Calculated properties

a free-standing (111) film of 6 cation layers cut from polar orthorhombic (Pca21) Hf0.5Zr0.5O2, polar axis c, Hf and Zr in alternate planes, 1×2 cell, with 2 × (OH⁻ added on the positive face and H⁺ added on the negative face), doped with 1 Si for Hf per 91 Å² cell, dopants in the outermost cation layer at the polarization's positive face by one-shot HSE06 on r2SCAN+rVV10 orbitals and geometries (remark: not checked against measurements; includes a lasting rearrangement of the host; sensitive to the arrangement of H; the k-mesh can miss a band edge) -> IE (positive polar face) 7.56 eV, E_vac − E_VBM at the negative polar surface 7.00 eV, electron affinity of the positive polar surface 1.99 eV, χ (P⁻ surface) 1.43 eV, calculated band gap Eg (counting any surface states) 5.56 eV
a-InGaZnO (In:Ga:Zn = 3:2:1), Ga atom (neighbours O at 1.80, 1.81, 1.82 and 1.84 Å; nearest metal Zn at 3.01 Å; 3.75 Å from the defect) at an O vacancy (charge +2; the missing O was bonded to 1 In and 2 Ga; nearest metals In at 2.2 Å, Ga at 2.4 Å, Ga at 3.2 Å, In at 3.7 Å and Ga at 3.8 Å) by HSE06 on r2SCAN geometries (remark: such values missed their lab check; a learned potential made the glass) -> ⁷¹Ga quadrupole coupling C_Q (eQV_zz/h) -10.7 MHz, electric-field-gradient (EFG) asymmetry η 0.73
near-interface V_O, SiO2 on Si-strained Si0.5Ge0.5(001), 0.9 Å into the Si0.5Ge0.5 from interface 1, total charge 0, reaction: Si-Si + H2O → Si-OH + H-Si by r2SCAN+rVV10 (remark: one path at one site in one model; the bonds that change differ from those named; the reactants have a lower arrangement; not checked against measurements) -> initial-state energy relative to the isolated neutral site and gas-phase H2O -0.32 eV
gas-phase dissociative ionization e⁻ + YCp2(SiH3) → YCp(SiH3) + Cp⁺ + 2 e⁻ by B2GP-PLYP-D3(BJ)//ωB97X-D3(BJ) (remark: not checked against measurements) -> thermochemical threshold Eth(0 K) 13.09 eV
MoSi2 [I4/mmm], Ga on Si's site, rich limits set by the pure elements or spontaneous vacancies, ignoring other compounds by r2SCAN (remark: not checked against measurements; may not be converged with the cell's size) -> heat of solution of bulk gallium at the Mo-rich limit -0.24 eV, heat of solution of bulk gallium at the Si-rich limit 0.46 eV
Ta2AlC [P63/mmc], Hf migration by the vacancy mechanism, starting from Hf on Al's site and a vacancy of Al, whose lowest pair has Hf moved to Ta's site by r2SCAN (remark: not checked against measurements; activation energies built on it missed their lab check) -> barrier to migration parallel to the (001) plane 1.48 eV, highest saddle-point energy for solute jumps, relative to the most stable solute–vacancy pair 1.48 eV
m-zirconium oxide, osmium substituting for zirconium, charge +1, spin 3/2, about C1 symmetry, nucleus: Zr with 7 O at 2.04 to 2.35 Å, 3.38 Å from the atom with the most spin by HSE06 (remark: not checked against measurements) -> e²qQ/h (⁹¹Zr) -29.7 MHz, EFG asymmetry (Vxx − Vyy)/Vzz 0.40
gaseous SiOI2, name: diiodooxosilicon by binary-encounter-Bethe (BEB) theory on Hartree-Fock orbitals with an ωB97M-V threshold (remark: this method missed its lab check) -> maximum total electron ionization cross section σ_max 13.3 Å²
amorphous indium-gallium oxide (2:1 In:Ga), O atom (bonded to 3 In and 1 Ga; 3.99 Å from the defect) at an O vacancy (charge 0; the missing O was bonded to 4 In; nearest metals In at 1.8 Å, In at 1.9 Å, In at 2.4 Å, In at 2.5 Å and Ga at 3.5 Å) by r2SCAN (remark: not checked against measurements; a learned potential made the glass; with the core hole its sign may differ) -> initial-state O 1s core-level binding energy shift relative to the O average in the defect-free film -0.02 eV, initial-state O 1s core-level binding energy shift relative to the same atom in the defect-free structure -0.01 eV
aqueous cleavage of the Si-Ge bond of Si(OH)2-Ge on an edge of a ten-atom cage cut from silicon and capped with H, as on a (100) face, with Si elsewhere (a cluster model of SiGe) by F⁻, microsolvated by 3 extra waters, 1 mol/L etchant, associative route by ωB97M-V/SMD//B3LYP-D4 (remark: this method missed its lab check; the change with temperature is unreliable; ωB97M-V's barriers for Ge and SiGe are far above those from measured etch rates) -> Gibbs energy of activation at 80 °C taken as the largest increase from the reactants or any preceding minimum 45.9 kJ/mol, common logarithm of the transition-state theory (TST) rate per bond per second in 1 molar etchant at 80 °C 6.1
reaction AlCpI* → AlI* + (Cp)* on Al/Ir-terminated IrAl(110) by harmonic transition-state theory on optB88-vdW//rev-vdW-DF2 (remark: the same calculation in rev-vdW-DF2 missed its lab check on barriers; an adsorbate's ring lies on the surface, and has nearly left its metal; DFT didn't follow the whole path) -> lg(k_fwd/s⁻¹) at 200 °C 5.8, lg(k_fwd/s⁻¹) at 300 °C 7.3, lg(k_fwd/s⁻¹) at 400 °C 8.4
H-covered Ge(001)-2×1, reaction GeH3SiH3(g) + H* → SiH3* + GeH4(g) (exchange with a surface group; the molecule's Si atom gives one of its own H atoms to the leaving group, and takes the surface's) at a surface Ge atom, 2.56 nm² cell by transition-state theory on ωB97M-V//r2SCAN+rVV10 with a CCSD(T) cluster correction (remark: not checked against measurements; a higher saddle may lie on the way; a lower path may exist) -> log₁₀ of the rate of crossing the barrier from the gas, per free site, in s⁻¹, at p = 1 Torr and T = 300 °C -14.2, log₁₀ of the rate of crossing the barrier from the gas, per free site, in s⁻¹, at p = 1 Torr and T = 400 °C -11.6, log₁₀ of the rate of crossing the barrier from the gas, per free site, in s⁻¹, at p = 1 Torr and T = 500 °C -9.7, log10 k (s⁻¹) for barrier crossing from the adsorbed state, 300 °C -7.0, log10 k (s⁻¹) for barrier crossing from the adsorbed state, 400 °C -3.9, log10 k (s⁻¹) for barrier crossing from the adsorbed state, 500 °C -1.6
(101)-oriented alpha-cristobalite SiO2 with 4.9 Q3 Si-OH surface sites per nm², band of the Si-O stretch of OH bonded to Si (mixed with the motion of the slab's own bonds; the higher in wavenumber of 2 such; 2 modes per cell) at the reacting site after the step O-H* + HfCl4 → O-HfCl3* + HCl, 1.6 nm² per periodic cell by r2SCAN+rVV10 (remark: not checked against measurements; the product may have lower forms) -> out-of-plane IR intensity per cell 18 km/mol
AlBr2I* dissociation to AlBr2* + I* on the (110) face of Al-terminated D0₂₃ (ZrAl3-type) ZrAl3 by r2SCAN+rVV10//rev-vdW-DF2 (remark: this method puts whole depositions too far uphill) -> ΔE_rxn (species adsorbed separately) -0.14 eV
uncovered (111) face of iridium, band of the antisymmetric Ir-O stretch of O bonded to three Ir (2 modes per cell) at the reacting site after the step RuO4 → RuO3* + O*, 1.0 nm² per periodic cell by rev-vdW-DF2 (remark: the product may have lower forms) -> average length of the stretching bonds 2.059 Å
gaseous Ga(CH3)2(PH2) by ωB97X-D3(BJ) -> total dipole moment 1.58 D